We ran binary-encounter-Bethe (BEB) theory on G0W0 levels//ωB97X-D3(BJ) on gaseous GaHMe2 (name: hydridodimethylgallium) (remark: this method missed its lab check) and found that its peak total electron-impact ionization cross section is 10.2 Å².

We ran HSE06 (partly with r²SCAN force constants) + T-matrix and Boltzmann transport on Mn replacing Zn in ZnInGaO₄ (zinc indium gallium oxide) (R3m, no. 160) (ordered structure, charge state +1, 4 unpaired electrons, free-carrier scattering neglected, defect concentration 1 × 10²⁰ cm⁻³) (remark: the same calculation in r2SCAN missed its lab check on dopants that give free carriers; the defect's scattering is probably a little low; leaves out scattering by the defect's spin or reorientation; the real, disordered material conducts heat much less well) and found that its mean phonon-defect scattering rate from the force-constant change alone (0.5 THz) is 0.011 ns⁻¹, its mean phonon-defect scattering rate from the force-constant change alone (1 THz) is 0.18 ns⁻¹, its mean phonon-defect scattering rate from the force-constant change alone (1.5 THz) is 1.1 ns⁻¹, its mean phonon-defect scattering rate from the force-constant change alone (2 THz) is 3.2 ns⁻¹, its mean phonon-defect scattering rate from the force-constant change alone (3 THz) is 51 ns⁻¹ and its mean phonon-defect scattering rate from the force-constant change alone (4 THz) is 35 ns⁻¹.